* SnPt7Al4 (space group #8), near configuration: HISS density of states within about 0.4 eV of the Fermi level 0.231 states/eV per atom
* BaYPt2P2 (space group P-3m1), neutral P interstitial, 24-atom cell: AM05 density of states within about 0.4 eV of the Fermi level 0.393 states/eV per atom
* ZrSbSe (space group #12): r²SCAN density of states within about 0.4 eV of the Fermi level 0.209 states/eV per atom
* Ca3Mg2Al (space group #65), neutral vacant Al site (VAl), simulation box of 36 atoms: r²SCAN density of states within about 0.4 eV of the Fermi level 0.664 states/eV per atom
* Co2Al3Si (space group #227), Pd-for-Co substitution (PdCo), sublattice concentration 1/8: HSE density of states within about 0.4 eV of the Fermi level 0.302 states/eV per atom
* CaZn11 (space group #141): LDA density of states within about 0.4 eV of the Fermi level 0.197 states/eV per atom
* Mg2IrSi2 (space group P4/mbm): GGA-PBEsol density of states within about 0.4 eV of the Fermi level 0.184 states/eV per atom
* Y2RuCo (space group #123): HSE density of states within about 0.4 eV of the Fermi level 0.410 states/eV per atom